Calculated properties

Q: What does r2SCAN give for Y₄AsPS₂ [P2/m, #10]?
A: The width of hyperbolic range is 0.00 eV and the mean interband ε2 from 800 to 2500 nm is 1.8.

Q: What does r2SCAN give for Pt4AuP [C2/c]?
A: The width of hyperbolic range is 0.00 eV and the mean interband ε2 from 800 to 2500 nm is 42.